Crystal & Space group & System & Theory & Remark & Result \\
\hline
CsRbNiH4 & I-4m2 & - & DFT (PBEsol) & - & calculated energy band gap 1.21 eV \\
Al3AsSeS2 & Cm & - & rev-vdW-DF2 & - & electronic density of states near the Fermi level (within about 0.2 eV) 0.398 states/eV per atom \\
AgNi8CuSn2 & P3m1 & - & SCAN+rVV10 & doubtful: it includes the strain energy of another functional's geometry & E_f 0.09 eV per atom \\
MgCN2 & R-3m & -2% uniaxial strain along [0001] & HSE06 hybrid DFT & - & cell volume per atom 10.8 Å3/atom \\